DFT results

tetragonal CCr2NpSi2 [P4/mmm], 237Np Mössbauer spectrum
functional: r2SCAN meta-GGA
isomer shift against NpAl2 (Np): 12 mm/s

tetragonal AuGe2IrLa [P4/nmm]
functional: r2SCAN meta-GGA
plasma frequency: 4.72 eV
rms Fermi velocity: 5.90 ×10⁵ m/s
resistivity times mean free path: 13.7 ×10⁻¹⁶ Ω m²
lowest plasma frequency: 3.46 eV
highest plasma frequency: 5.23 eV
resistivity times mean free path along best axis: 11.6 ×10⁻¹⁶ Ω m²

C6H8N2O6 [P-1]
functional: r2SCAN+rVV10
electron mass (at 17° from a): 1.9 m_e
electron mass (at 9° from [11−1]): 5.0 m_e
electron mass (at 25° from [011]): 9.6 m_e

triclinic BaCl8CrSn2 [P-1]
functional: r2SCAN+U+rVV10
formation energy: -1.6 eV/atom

cubic LuO6PoRa2 [Fm-3m]
functional: r2SCAN meta-GGA
permittivity at 633 nm (ε1): 4.1
permittivity at 633 nm (ε2): 2.9

orthorhombic Ir4Si2Zr [Pnma]
functional: r2SCAN meta-GGA
mean Bader basin volume (Zr): 11.9 Å³
mean Bader basin volume (Ir): 18.4 Å³
mean Bader basin volume (Si): 8.1 Å³

cubic Ni6PY12 [Im-3]
functional: r2SCAN meta-GGA
field gradient Vzz (Y): -5.72 ×10²¹ V/m²
field gradient's asymmetry (Y): 0.70
field gradient Vzz (Ni): 7.24 ×10²¹ V/m²
field gradient's asymmetry (Ni): 0.95
quadrupole coupling size (Ni): 28.3 MHz
highest NQR line (Ni): 16.1 MHz

monoclinic Ag5InTe6 [C2/m]
functional: r2SCAN+rVV10
mean Bader charge (Ag): 0.19 e
mean Bader charge (In): 0.82 e
mean Bader charge (Te): -0.30 e